Simulation summary

With transition-state theory on optB88-vdW//r2SCAN+rVV10, we obtain for the reaction Ru(tmm)(CO)3 → Ru(tmm)(CO)2* + CO (Ru(tmm)(CO)3 = tricarbonyl(trimethylenemethane)ruthenium) at a full inhibitor layer of butanoic acid (bound by nPrCOOH + NH2* → C4H7O2* + NH3; 4.3 per nm²) on a-Si3N4 slab terminated by NH2 (4.3 nm⁻²) and NH (4.3 nm⁻²) (1.16 nm² supercell, gas pressure 10 Pa) (remark: not checked against measurements; from a constrained structure, not a true saddle; its edge-sharing tetrahedra may be unusually reactive; one patch of a glass that a learned potential made; the slab has a lower form; with estimated vibrations) a log10 k_fwd (k_fwd in s⁻¹, adsorbed reactant) at 250 °C of -20.7.
With transition-state theory on ωB97M-V//r2SCAN+rVV10, we obtain for the reaction BuSH → SBu* + H* (by S-H scission, opening one of the surface's Si-O bonds; BuSH = butanethiol) on amorphous SiO2 with 4.1 OH per nm² (1.45 nm² cell, gas at 10 Pa) (remark: r2SCAN+rVV10 missed its lab check on sticking probabilities; a lower path may exist; one patch of a glass that a learned potential made; the slab has a lower form; with estimated vibrations) a log10 k_fwd (k_fwd in s⁻¹, adsorbed reactant) at 250 °C of -4.2.
With transition-state theory on HSE06-D3(BJ)//r2SCAN+rVV10, we obtain for the reaction Mo(CO)6 → Mo(CO)5* + CO at a full inhibitor layer of pivalic acid (bound by tBuCOOH + OH* → C5H9O2* + H2O; 3.6 per nm²), less one molecule per cell, on non-crystalline Al2O3 with 7.2 surface OH groups per square nanometer (1.11 nm² supercell, gas pressure 10 Pa) (remark: not checked against measurements; one patch of a glass that a learned potential made; the slab has a lower form; with estimated vibrations) a log10 k_fwd (k_fwd in s⁻¹, adsorbed reactant) at 250 °C of -8.9.
Calculations on the reaction O-H* + Hf(MeCp)2Me(OMe) → O-Hf(MeCp)2(OMe)* + CH4 (Hf(MeCp)2Me(OMe) = methoxo(methyl)bis(methylcyclopentadienyl)hafnium) at a full inhibitor layer of bis(dimethylamino)dimethylsilane (bound by SiMe2(NMe2)2 + H* → SiC4H12N* + C2H7N; 1.7 per nm²) on non-crystalline HfO2 with 6.7 surface OH groups per square nanometer (1.19 nm² supercell, gas pressure 10 Pa) with transition-state theory on optB88-vdW//r2SCAN+rVV10 (remark: not checked against measurements; a surface atom is drawn up, over an unknown barrier; an unconfirmed saddle; one patch of a glass that a learned potential made; with estimated vibrations) yield a log10 k_fwd (k_fwd in s⁻¹, adsorbed reactant) at 250 °C of -9.0.
Calculations on the reaction HfCp(NMe2)3 → Hf(C5H5)(NMe2)2* + NMe2* (HfCp(NMe2)3 = (cyclopentadienyl)tris(dimethylamido)hafnium) on bare Ru(0001) (1.01 nm² cell, gas at 10 Pa) with transition-state theory on optB88-vdW//r2SCAN+rVV10 (remark: r2SCAN+rVV10 missed its lab check on sticking probabilities; crowded by its periodic images; with estimated vibrations) yield a log10 k_fwd (k_fwd in s⁻¹, adsorbed reactant) at 250 °C of 4.6.
With transition-state theory on rev-vdW-DF2//r2SCAN+rVV10, we obtain for the reaction AlEt3 → AlEt2* + Et* (AlEt3 = triethylaluminium) at a full inhibitor layer of aniline (bound by aniline → C6H6N* + ½ H2; 2.0 per nm²), less one molecule per cell, on W(110) (clean surface) (1.48 nm² supercell, gas pressure 10 Pa) (remark: not checked against measurements; an unconfirmed saddle; with estimated vibrations) a log10 k_fwd (k_fwd in s⁻¹, adsorbed reactant) at 250 °C of 11.6.